{"compound": "Cs4ZnO3", "space_group": "P21/c", "method": "r2SCAN meta-GGA", "surface oxygen vacancy formation energy [eV]": 3.93}
{"compound": "Ba3GeO4", "space_group": "Pmn21", "method": "r2SCAN meta-GGA", "surface oxygen vacancy formation energy [eV]": 4.52}